We ran r²SCAN on Zr2Fe3Si4 [Cmce] and found that its nearest neighbours (Fe–Si) is 2.32 Å and its nearest neighbours (Zr–Si) is 2.78 Å. We ran r2SCAN+rVV10 on triclinic C16H12O2S9 [P-1] and found that its nearest neighbours (C–H) is 1.08 Å, its nearest neighbours (C–O) is 1.22 Å, its nearest neighbours (C–C) is 1.35 Å and its nearest neighbours (C–S) is 1.70 Å. When rhombohedral Au4 Cl3 Cs8 H1 [R-3m] is calculated with r2SCAN+rVV10, the nearest neighbours (Cs–H) is 3.34 Å, the nearest neighbours (Cs–Cl) is 3.44 Å and the nearest neighbours (Cs–Au) is 3.54 Å. We ran r2SCAN+rVV10 on monoclinic Br6 Cs1 Pu2 [C2/m] and found that its nearest neighbours (Pu–Br) is 2.92 Å and its nearest neighbours (Cs–Br) is 3.54 Å. We ran r²SCAN on orthorhombic B2 Ir2 Rh1 Y1 [Cmmm] and found that its nearest neighbours (Ir–B) is 2.21 Å, its nearest neighbours (Rh–B) is 2.21 Å and its nearest neighbours (Y–B) is 3.12 Å. When monoclinic Cu2 Hf1 S1 Se2 [C2/m] is calculated with r²SCAN, the nearest neighbours (Cu–S) is 2.34 Å, the nearest neighbours (Cu–Se) is 2.40 Å and the nearest neighbours (Hf–S) is 2.50 Å. When rhombohedral B2 Br8 K1 Tl1 [R-3] is calculated with r2SCAN+rVV10, the nearest neighbours (B–Br) is 2.00 Å, the nearest neighbours (K–Br) is 3.31 Å and the nearest neighbours (Tl–Br) is 3.47 Å. We ran r²SCAN on tetragonal Au9 Zn4 [I4/m] and found that its nearest neighbours (Au–Zn) is 2.69 Å. When tetragonal Cu2 Mn1 S4 Ti1 [I-42m] is calculated with r²SCAN, the nearest neighbours (Ti–S) is 2.29 Å, the nearest neighbours (Cu–S) is 2.30 Å and the nearest neighbours (Mn–S) is 2.40 Å. We ran r²SCAN on hexagonal Al3 In2 Pd1 Y3 [P-62m] and found that its nearest neighbours (Pd–Al) is 2.74 Å, its nearest neighbours (In–Al) is 2.86 Å and its nearest neighbours (Y–Pd) is 2.91 Å. We ran r2SCAN+U on Ca2MnRhO6 [C2/m] and found that its nearest neighbours (Mn–O) is 1.90 Å, its nearest neighbours (Rh–O) is 1.98 Å and its nearest neighbours (Ca–O) is 2.27 Å. When monoclinic Br8 Li1 Np1 Sn2 [P2/m] is calculated with r2SCAN+U, the nearest neighbours (Li–Br) is 2.73 Å, the nearest neighbours (Sn–Br) is 2.84 Å and the nearest neighbours (Np–Br) is 2.90 Å. When hexagonal Au1 Ga3 Ge2 Sr3 [P-62m] is calculated with r²SCAN, the nearest neighbours (Au–Ga) is 2.86 Å, the nearest neighbours (Ga–Ge) is 2.87 Å and the nearest neighbours (Sr–Au) is 3.09 Å. When orthorhombic Cs1 Ni1 Pu2 S4 [Cmcm] is calculated with r²SCAN, the nearest neighbours (Ni–S) is 2.29 Å, the nearest neighbours (Pu–S) is 2.73 Å and the nearest neighbours (Cs–S) is 3.43 Å. We ran r2SCAN+rVV10 on monoclinic C4H10Cl2GaN [P21/c] and found that its nearest neighbours (N–H) is 1.03 Å, its nearest neighbours (H–C) is 1.09 Å, its nearest neighbours (N–C) is 1.51 Å, its nearest neighbours (N–Ga) is 1.98 Å and its nearest neighbours (Ga–Cl) is 2.15 Å. We ran r2SCAN+U+rVV10 on rhombohedral Br8 Co2 Cs1 Sb1 [R-3] and found that its nearest neighbours (Co–Br) is 2.34 Å, its nearest neighbours (Sb–Br) is 2.81 Å and its nearest neighbours (Cs–Br) is 3.86 Å. We ran r²SCAN on orthorhombic B2 Ir3 [Fdd2] and found that its nearest neighbours (Ir–B) is 2.12 Å. We ran r²SCAN on tetragonal Al1 Au5 Sr2 [I4mm] and found that its nearest neighbours (Au–Al) is 2.47 Å and its nearest neighbours (Sr–Au) is 3.28 Å. We ran r²SCAN on orthorhombic Ga1 Mg4 Sn3 [Pmm2] and found that its nearest neighbours (Mg–Ga) is 2.74 Å, its nearest neighbours (Ga–Sn) is 2.82 Å and its nearest neighbours (Mg–Sn) is 2.87 Å. We ran r2SCAN+rVV10 on monoclinic K2 Np2 Te6 U1 [C2/m] and found that its nearest neighbours (U–Te) is 3.08 Å, its nearest neighbours (Np–Te) is 3.13 Å and its nearest neighbours (K–Te) is 3.49 Å. We ran r²SCAN on triclinic Au2 Pd4 Sn1 [P1] and found that its nearest neighbours (Pd–Sn) is 2.65 Å, its nearest neighbours (Pd–Au) is 2.75 Å and its nearest neighbours (Pd–Pd) is 2.77 Å. We ran r2SCAN+U+rVV10 on InVBr4 [C2/m] and found that its nearest neighbours (V–Br) is 2.61 Å and its nearest neighbours (In–Br) is 2.92 Å. We ran r2SCAN+rVV10 on orthorhombic Ag1 Cl4 Li1 Sn1 [Imma] and found that its nearest neighbours (Li–Cl) is 2.38 Å, its nearest neighbours (Ag–Cl) is 2.75 Å and its nearest neighbours (Sn–Cl) is 2.82 Å. We ran r²SCAN on Hf2MoCo [P4/mmm] and found that its nearest neighbours (Hf–Co) is 2.80 Å and its nearest neighbours (Hf–Mo) is 2.80 Å.